Computed values

r2SCAN meta-GGA run on hexagonal Hf2MgB6 (P6/mmm) finished: density = 8.438 g/cm3, average nearest-neighbor distance = 2.033 Å, cell parameter a = 5.406 Å, lattice parameter c = 3.469 Å, ⟨d⟩ from the Hf site to its 12 NNs = 2.501 Å
r2SCAN meta-GGA run on tetragonal Ga2In4PtLa (P4/mmm) finished: density = 8.465 g/cm3, average nearest-neighbor distance = 2.759 Å, cell parameter a = 4.590 Å, lattice parameter c = 8.684 Å, ⟨d⟩ from the Pt site to its 8 NNs = 2.765 Å
r2SCAN meta-GGA run on orthorhombic Al2NiIr2MnZr2 (Fmm2) finished: density = 10.22 g/cm3, average nearest-neighbor distance = 2.625 Å, cell parameter a = 8.609 Å, lattice constant b = 8.740 Å, lattice parameter c = 12.69 Å, ⟨d⟩ from the Ni site to its 14 NNs = 2.870 Å
HSE06 hybrid DFT run on trigonal Pb3S2Te (P-3m1), P3m1-ordered, unlike-pair fraction 33% finished: density = 7.761 g/cm3, average nearest-neighbor distance = 3.038 Å, cell parameter a = 4.344 Å, lattice parameter c = 21.30 Å
DFT (PBEsol) run on orthorhombic Fe3Mo (Pmmn) finished: density = 9.745 g/cm3, average nearest-neighbor distance = 2.450 Å, cell parameter a = 4.044 Å, lattice constant b = 5.027 Å, lattice parameter c = 4.417 Å, ⟨d⟩ from the Fe site to its 12 NNs = 2.510 Å
r2SCAN meta-GGA run on rhombohedral Be2KBO3F2 (R32), R32 starting configuration finished: density = 2.448 g/cm3, average nearest-neighbor distance = 1.591 Å, cell parameter a = 4.431 Å, lattice parameter c = 18.43 Å, minimum Be–neighbor distance d_min = 1.523 Å [experiment: density 2.41 g/cm³ (single crystal), a = 4.427, c = 18.744 Å]
r2SCAN meta-GGA run on monoclinic ZrHfSiGe (P21/m) finished: density = 8.648 g/cm3, average nearest-neighbor distance = 2.609 Å, cell parameter a = 5.324 Å, lattice constant b = 3.773 Å, lattice parameter c = 7.560 Å, lattice angle β of the conventional cell = 110.5 °
r2SCAN meta-GGA run on Sc4In2AlN7 (I4mm) finished: density = 5.532 g/cm3, average nearest-neighbor distance = 2.168 Å, cell parameter a = 3.195 Å, lattice parameter c = 31.43 Å, ⟨d⟩ from the Al site to its 6 NNs = 2.186 Å